Simulation summary

hybrid DFT (HSE06) run on BaSiF6 (space group No. 166) finished: calculated band gap = 10.04 eV
optB86b-vdW run on antiperovskite Mn3GaC finished: formation energy = -0.15 eV per atom
DFT (r2SCAN) run on CuZnGaTe3 (space group Cm), (010) surface finished: surface energy = 0.34 J/m²
DFT (r2SCAN) run on Sc4C3 (space group I-43d) finished: formation energy = -0.64 eV per atom